DFT results

| crystal | system | method | longest distance from Be to its first shell of neighbours [Å] | mean transverse strain [%] |
|---|---|---|---|---|
| SiS2-type BeCl2 | uniaxially strained by +4.5% along [001] | r2SCAN+D3(BJ) | 2.044 | -0.657 |